First-principles data

Compound & Space group & System & Theory & Remark & Result & lab value \\
\hline
InBAl$_4$P$_2$Sb$_4$ & Pmm2 & SL with (m, n) = (1, 1) & mTASK & doubtful: the gap is so narrow that the bands may be inverted & hole mass (harmonic mean over directions) 0.302 m_e & - \\
CdZn$_5$S$_6$ & R3 & - & r2SCAN & - & hole mass (harmonic mean over directions) 0.479 m_e & - \\
CsAlBiH & P3m1 & - & PBEsol & - & hole mass (harmonic mean over directions) 0.110 m_e; shear modulus (Hill average) 14.57 GPa; Young's modulus (Hill average) 36.44 GPa; elastic constant C11 58.90 GPa; elastic constant C12 18.56 GPa; elastic constant C13 12.25 GPa & - \\
chalcopyrite CuGaSe$_2$ & - & - & r²SCAN+D3(BJ) & - & hole mass (harmonic mean over directions) 0.223 m_e & hole mass = 1.2 m_e \\